hydroxylated α-cristobalite SiO2(101) (4.9 OH/nm², single silanols), etch step (*O)3Zr(OH) + HF(g) + H2O(g) → (*O)3ZrF + H2O(g) + H2O(g) (HF replacing OH, with H2O as the proton's relay; Zr in place of the reacting Si atom), 1.63 nm² surface cell by RPBE//r2SCAN+rVV10 (remark: not checked against measurements; a lower adsorbed state, with the proton already passed, may exist) → energy of co-adsorption of both molecules prior to reaction (exothermic negative) -0.58 eV